Computed values

amorphous InGaZnO4 (cooled at 270 K/ps), Ga atom (bonded to 4 O; 3.44 Å from the defect) at interstitial H (charge +1; as a hydroxyl; nearest metals Ga at 2.3 Å, Zn at 2.5 Å, Zn at 2.6 Å, Ga at 2.6 Å and Zn at 2.8 Å) | LAK on r²SCAN geometries (remark: such values missed their lab check; a learned potential made the glass; includes a lasting rearrangement of the glass) | ⁷¹Ga quadrupole coupling constant (C_Q): 10.5 MHz